formula & case & method & remark & result \\
\hline
a-In-Zn-O (cation ratio In:Zn = 2:1) & O atom (neighbours In at 2.09 Å (which has 5 O), In at 2.17 Å (5 O), In at 2.19 Å (6 O), In at 2.35 Å (6 O)), pristine structure from quench run 7, 1 eV line broadening, absolute energy scale set by the measured peak of ZnO & LAK with a full core hole on r2SCAN geometries & not checked against measurements; a learned potential made the glass & O K-edge absorption cross section at the 1st of 3 peaks 1.18 Mb; cross section at the 2nd of 3 maxima in the O K-edge NEXAFS 0.68 Mb; σ$_{peak}$ (O K-edge XAS, peak 3 of 3) 0.54 Mb \\
a-In-Ga-O (cation ratio In:Ga = 1:2) & O atom (neighbours Ga at 1.83 Å (which has 4 O), Ga at 1.93 Å (4 O), Ga at 1.94 Å (5 O)), pristine structure from quench run 6, 1 eV line broadening, absolute energy scale set by the measured peak of ZnO & r2SCAN with a full core hole & not checked against measurements; a learned potential made the glass & O K-edge absorption cross section at the 1st of 3 peaks 1.27 Mb; cross section at the 2nd of 3 maxima in the O K-edge NEXAFS 0.93 Mb; σ$_{peak}$ (O K-edge XAS, peak 3 of 3) 0.33 Mb \\
a-Ga-Zn-O (cation ratio Ga:Zn = 5:1) & O atom (neighbours Ga at 1.84 Å (which has 4 O), Ga at 2.01 Å (4 O), Zn at 2.05 Å (5 O), Ga at 2.23 Å (5 O); 2.58 Å from the defect) at an O vacancy (charge +2; the missing O was bonded to 3 Ga; nearest metals Ga at 2.1 Å, Ga at 2.6 Å, Ga at 2.7 Å, Ga at 2.9 Å and Ga at 3.8 Å), spectral broadening 1 eV, measured ZnO peak used as the energy calibration standard & r2SCAN with a full core hole & not checked against measurements; a learned potential made the glass; includes a lasting rearrangement of the glass & O K-edge absorption cross section at the 1st of 2 peaks 1.06 Mb; cross section at the 2nd of 2 maxima in the O K-edge NEXAFS 0.87 Mb \\
amorphous indium gallium zinc oxide with an atomic ratio of In:Ga:Zn = 1:4:1 & O atom (of a hydroxyl; neighbours Ga at 2.08 Å (which has 5 O), In at 2.18 Å (5 O), In at 2.38 Å (6 O); H at 0.989 Å; 0.99 Å from the defect) at interstitial H (charge +1; as a hydroxyl; nearest metals Ga at 2.4 Å, Zn at 2.5 Å, In at 2.6 Å, In at 2.8 Å and Zn at 3.4 Å), spectral broadening 1 eV, measured ZnO peak used as the energy calibration standard & LAK with a full core hole on r2SCAN geometries & not checked against measurements; a learned potential made the glass & O K-edge absorption cross section at the 1st of 2 peaks 1.36 Mb; cross section at the 2nd of 2 maxima in the O K-edge NEXAFS 0.99 Mb \\